formula, symmetry, case, theory, electron affinity [eV], experiment
Ga4SeS3, C2/m, "isolated sheet, 1-layer slab", HSE06+D3, 3.35, -
SnCa2Te3, Immm, "(100) facet, d_slab = 8.9 Å", DFT-r2SCAN, 2.92, -
Na3LiWO5, P-1, "(010) surface, 11.4 Å film", DFT-r2SCAN, 0.97, -
Sn2GeSe3, P3m1, "(11-20) surface, 4.1 Å film", DFT-PBEsol, 3.73, -
HfO2, Pbcn, "(010) surface, 11.4 Å film", DFT-PBEsol, 2.86, HfO2 (phase not stated): electron affinity = 2.5 eV
tetragonal magnesium fluoride, -, "(110) facet, d_slab = 16.4 Å", DFT-PBEsol, 2.92, -
CaLiSb, Pnma, "(001) facet, d_slab = 12.3 Å", DFT-HSE06, 1.68, -
MgK2H4, I4/mmm, "(001) facet, d_slab = 20.1 Å", DFT-r2SCAN, 0.35, -
ZrSe3 (zirconium triselenide), P21/m, "isolated sheet, 2 monolayers", rev-vdW-DF2, 5.29, -
Ga3InP2As2, Cm, "(010) facet, d_slab = 8.0 Å", BLYP+D3, 3.51, -
InHg2RbTe4, I222, "(010) facet, d_slab = 4.4 Å", DFT-r2SCAN, 3.10, -
SrCaNI, R-3m, "(11-20) surface, 5.8 Å film", DFT-PBEsol, 2.49, -